We ran HSEsol on La2S3 in Fddd and found that its calculated bandgap is 2.99 eV. Experiment gives La2S3 (phase not stated) a band gap of 2.91 eV.
When a nanosheet of H2P2ZrO6 in P-3 (2-layer stack) is calculated with rVV10, the calculated direct band gap is 4.590 eV.
When Ni substituting for Cu in Ba2IrCuO6 in Fm-3m (1 in 4) is calculated with r2SCAN, the a is 8.059 Å, the average of the 6 shortest interatomic distances from the doping site is 2.081 Å and the change in average atomic volume is -0.264 %.
When the (001) facet of TiBi4 in C2/c (d_slab = 6.8 Å) is calculated with PBEsol (remark: doubtful: so small a gap may close between the k-points), the calculated bandgap is 0.04 eV.
We ran PBEsol on the neutral Sb_In defect (site 2 of 4) in In8P5As2Sb in Amm2 (32-atom supercell) and found that its calculated energy separation between the highest filled and lowest empty states is 0.000 eV.
When the (010) facet of Ta3W2Mo2 in P-1 (d_slab = 6.0 Å) is calculated with r2SCAN, the mean nearest-neighbour distance is 2.651 Å, the distance between the top and bottom atomic planes of the slab is 4.748 Å and the shortest interatomic distance is 2.600 Å.
When Rh4Bi3PS4 in R3 is calculated with SCAN+rVV10 (remark: doubtful: it includes the strain energy of another functional's geometry), the formation enthalpy is -0.54 eV per atom.
When CaFe2Si2 in I4/mmm is calculated with r2SCAN, the density of states within about 0.4 eV of the Fermi energy is 0.506 states/eV per atom, the spin polarization P close to the Fermi level is 13.65 % and the max. atomic spin moment m_s is 2.260 μB.
We ran PBEsol on the (001) facet of CaAuAl2 in Cmcm (d_slab = 10.5 Å) and found that its surface energy γ is 1.44 J/m^2.
When Nb6PtB7 in P1 (close dopant pair) is calculated with r2SCAN+SOC, the density of states within about 0.4 eV of the Fermi energy is 0.314 states/eV per atom.
We ran PBEsol on the (110) facet of Ti8C3N2 in C2/m (d_slab = 5.1 Å) and found that its surface energy γ is 2.61 J/m^2.
We ran r2SCAN on the (100) facet of MnAlGe in Pnma (d_slab = 9.3 Å) and found that its max. atomic spin moment m_s is 3.798 μB.
When the As_S defect (site 1 of 2) in Cs2Ni3S4 in P6_3/mmc (1/16 substitution) is calculated with r2SCAN+rVV10, the substitution energy E_sub is 1.66 eV.
We ran LDA on the (0001) facet of GaAlP2 in R-3m (d_slab = 12.9 Å) (remark: doubtful: it includes the strain energy of another functional's geometry) and found that its surface energy γ is 1.54 J/m^2.
We ran SOGGA on the neutral Va_O defect (next to 1 Pb and 2 Ti) in TiPbO4 in I4_1md (24-atom cell, μ_i = μ_i(pure element)) (remark: doubtful: it includes the strain energy of another functional's geometry) and found that its E_form is 1.37 eV.
When Y4HfN5 in I4/m is calculated with PET-OMAD-S (machine-learned potential), the mean atomic volume is 13.5 Å3/atom.